crystal; symmetry; case; functional; remark; ¹⁷O principal hyperfine coupling constant (smallest in magnitude) [MHz]; intermediate-magnitude principal value of the ¹⁷O hyperfine tensor [MHz]; ¹⁷O HFC principal value Aii (greatest in magnitude) [MHz]; core-polarization contribution to the ¹⁷O isotropic hyperfine coupling constant [MHz]
alpha-quartz SiO2; P3221; Pt on Si's site, charge +1, spin 1/2, about C2 symmetry, nucleus: O with 1 Si at 1.68 Å and 1 Pt at 1.88 Å, 1.88 Å from the atom with the most spin, mean of 2 alike; HSE06; the ground state is unsure; 28.5; 40.1; -87.2; 30.2
α-Al2O3; R-3c; Al vacancy, charge +3, spin 2, about C1 symmetry, nucleus: O with 3 Al at 1.88 to 1.96 Å, with the most spin, mean of 3 alike; HSE06; "a lower, rearranged state exists; the state is in doubt; the ground state is unsure"; 16.3; 17.6; -74.3; 26.0
monoclinic HfO2; P21/c; O-site C, charge +3, spin 1/2, on the O site with 3 Hf at a mean 2.08 Å, about C1 symmetry, nucleus: O with 4 Hf at 2.07 to 2.30 Å, 4.16 Å from the atom with the most spin; HSE06; -; -4.01; -4.10; -10.3; 1.53
monoclinic ZrO2; -; Zr-site Sn, charge +1, spin 1/2, about C1 symmetry, nucleus: O with 1 Sn at 2.17 Å and 2 Zr at 2.22 to 2.27 Å, with the most spin; HSE06; -; 73.0; 75.4; -290; 104
α-quartz GeO2; -; Ge-site B, charge 0, spin 1/2, about C1 symmetry, nucleus: O with 1 Ge at 1.78 Å, with the most spin; HSE06; -; 98.9; 102; -312; 117
ZrHfO4; Pc; Hf-site La, polar orthorhombic phase, Hf and Zr in alternate (001) planes, charge 0, spin 1/2, about C1 symmetry, nucleus: O with 1 Hf at 2.02 Å, 1 Zr at 2.15 Å, 1 O at 2.28 Å and 1 La at 2.51 Å, 2.28 Å from the atom with the most spin; HSE06; "a lower, rearranged state exists; the defect's images may have set the spin's place"; 14.5; 15.8; -175; 54.5
beta-Si3N4; -; interstitial O, charge +1, spin 1/2, about C1 symmetry, nucleus: O with 1 N at 1.30 Å and 1 Si at 1.66 Å, part of the defect, 1.3 Å from the atom with the most spin; HSE06; -; -9.87; -11.8; -133; 31.5
bixbyite In2O3; Ia-3; Si–O defect pair (Si_{In}–O_{i}), charge 0, spin 1/2, on the In site with 6 O at a mean 2.19 Å, about C1 symmetry, nucleus: O with 3 In at 2.07 to 2.25 Å and 1 O at 2.09 Å, part of the defect and with the most spin; HSE06; this charge is never the stable one; 50.3; 50.6; -280; 96.5
ZnGaInO4; P2/m; Ga-site Ir, Ga and Zn ordered in rows, charge +1, spin 1/2, about Cs symmetry, nucleus: O with 1 Ir at 2.01 Å and 3 In at 2.21 to 2.29 Å, 2.01 Å from the atom with the most spin; HSE06; -; -0.39; 1.12; -4.08; 0.52
beta-Ga2O3; -; N–vacancy defect pair (N_{O}–V_{O}), charge 0, spin 1/2, on the O site with 3 Ga at a mean 1.91 Å and the O site with 4 Ga at a mean 2.01 Å, about Cs symmetry, nucleus: O with 3 Ga at 1.84 to 1.94 Å, 3.48 Å from the atom with the most spin, mean of 2 alike; HSE06; this charge is never the stable one; -6.52; -6.62; -10.7; 0.77
wurtzite ZnO; P63mc; P on O's site, charge 0, spin 1/2, about C1 symmetry, nucleus: O with 4 Zn at 1.96 to 1.99 Å, 3.29 Å from the atom with the most spin; HSE06; -; -6.83; -7.01; -22.4; 4.20